First-principles data

rhombohedral LiCaNi4 (No. 166), no spin
functional: r2SCAN
energy of formation: 0.0 eV per atom

orthorhombic Cs<sub>3</sub>ReO<sub>5</sub> (#63)
functional: r2SCAN+rVV10
energy of formation: -2.0 eV per atom